Q: What does r2SCAN+rVV10 give for a slab model of the orthorhombic Pbcn Hf0.5Zr0.5O2 (100) surface (free-standing, 6 cation layers) (indexed on a 4.9 × 5.7 × 5.2 Å cell, Hf and Zr in alternate planes, with 1 HF taken up on each face per 30 Å² cell) (remark: not checked against measurements)?
A: The mean bond length in cation layer 1 (counted from the surface, mean of both faces) is 2.052 Å, the mean bond length in cation layer 2 (counted from the surface, mean of both faces) is 2.092 Å and the mean bond length in cation layer 3 (counted from the surface, mean of both faces) is 2.090 Å.